DFT results

At the harmonic transition-state theory on rev-vdW-DF2 level, the reaction Ti(N(CH3)2)Cl2* → Ti(N(CH3)2)Cl* + Cl* on Si/Ti-terminated Ti5Si3(0001) (remark: this method missed its lab check on barriers; the program warned about an electronic state) shows a log10 of the forward rate coefficient in s⁻¹ at 200 °C of 8.2, a log10 of the forward rate coefficient in s⁻¹ at 300 °C of 9.0, a log10 of the forward rate coefficient in s⁻¹ at 400 °C of 9.5 and a log10(k_rev/s⁻¹) at 300 °C, per site at unit coverages of 5.0.